crystal & space group & method & result \\
\hline
tetragonal Ni$_4$Ho$_3$CaB$_{16}$ & I4mm, no. 107 & r2SCAN & D$_{calc}$ 6.56 g/cm3; formation energy ΔE$_{cp}$ relative to the most competing phases -6 meV/atom; DOS at the Fermi level 0.18 per eV per atom \\
monoclinic zirconium trichloride & C2/m, no. 12 & r2SCAN+rVV10 & min. optical phonon freq. 78 cm-1; maximum phonon frequency ω$_{max}$ at Γ (with NAC) 366 cm-1 \\
monoclinic Ti$_4$AgS$_8$ & P2/m, no. 10 & r2SCAN+rVV10 & degree of current spin polarization (negative when minority-spin dominated) 0.0 %; rms Fermi velocity 2.91 10⁵ m/s; minimum plasma frequency over all directions 1.26 eV; ρ × λ 29.8 10⁻¹⁶ Ω m²; best-axis resistivity scaling figure of merit ρ$_0$ × λ 21.4 10⁻¹⁶ Ω m²; resistivity–mean free path product along the least favorable axis 83.1 10⁻¹⁶ Ω m² \\
triclinic YP$_{12}$I$_3$ & P-1, no. 2 & r2SCAN+rVV10 & total magnetic moment per atom 0.0 μB/atom \\
orthorhombic ReWB & Fmmm, no. 69 & anisotropic Eliashberg theory in PBEsol & anisotropic Eliashberg T$_c$ 7.3 K \\
Cd(SCN)2 & Pm & r2SCAN & D$_{calc}$ 2.65 g/cm3; formation energy ΔE$_{cp}$ relative to the most competing phases 344 meV/atom; cohesive energy E$_c$ 4.43 eV/atom \\
monoclinic ordered Sn$_{0.5}$Ge$_{0.5}$Se & Cm, no. 8 & rev-vdW-DF2 & calculated band-gap energy 0.2 eV \\
orthorhombic Pt$_4$Y$_5$ & Pnma, no. 62 & r2SCAN & total magnetic moment per atom 0.0 μB/atom \\